Computed values

Calculations on adsorbed CH2OH on Ru(10-15) bearing 1.2 preadsorbed 2,4-dimethylpentadienyl (dmpd) groups per nm² (1.69 nm² cell, dmpd: 2,4-dimethylpentadienyl) with RPBE//rev-vdW-DF2 (remark: the same calculation in rev-vdW-DF2 missed its lab check on clean surfaces; the clean surface's cell may differ in width) yield a ΔΔE_ads vs. clean surface (positive = weaker binding) of 0.13 eV.
With optB88-vdW//rev-vdW-DF2, we obtain for AlH3(N(CH3)3) adsorbed on Mo(110) precovered with 2.3 (Cp) per nm² (1.75 nm² cell) (remark: the same calculation in rev-vdW-DF2 missed its lab check on clean surfaces; it may split as it lands; an adsorbed state may be short-lived; the clean surface's cell may differ in width) a ΔΔE_ads vs. clean surface (positive = weaker binding) of 0.23 eV.
With r²SCAN+rVV10//rev-vdW-DF2, we obtain for SiH3CH3(ads) on (Co,Si)-terminated CoSi(100) with CH2CHCH2(ads) already present at 3.4 nm⁻² (1.17 nm² cell) (remark: the same calculation in rev-vdW-DF2 missed its lab check on clean surfaces; the layer rearranges into a higher form than its reference, and a lower one may exist; it may split as it lands; the slab's lower magnetic state isn't used) a ΔΔE_ads vs. clean surface (positive = weaker binding) of 0.56 eV.
With RPBE//rev-vdW-DF2, we obtain for HCO adsorbed on the Rh(111) surface with 1.9 preadsorbed acetylacetonate ligands per nm² (1.57 nm² cell, acac: acetylacetonate) (remark: the same calculation in rev-vdW-DF2 missed its lab check on clean surfaces; an adsorbed state may be short-lived; the clean surface's cell may differ in width) a ΔΔE_ads vs. clean surface (positive = weaker binding) of 0.23 eV.
With RPBE//rev-vdW-DF2, we obtain for O2 on Cp-precovered Ir(111) (1.2 Cp/nm²) (1.61 nm² cell) (remark: the same calculation in rev-vdW-DF2 missed its lab check on clean surfaces; the clean surface's cell may differ in width) a ΔΔE_ads vs. clean surface (positive = weaker binding) of 0.09 eV.